1. hexagonal YInSeS (P-6m2): r²SCAN+SOC (remark: The undoped crystal's own electrons and holes change the coefficient by 10 μV/K or more up to 10¹⁸ per cm³ at 900 K, and the second set's often at heavier doping and lower temperature too. Those values hang on the gap, and on giving electrons and holes the same relaxation time. r2SCAN usually makes a gap too narrow. HSE06 gives these bands a gap of 1.16 eV) undoped thermopower S at 600 K with relaxation time inversely proportional to the DOS 724 uV/K, undoped thermopower S at 900 K with relaxation time inversely proportional to the DOS 514 uV/K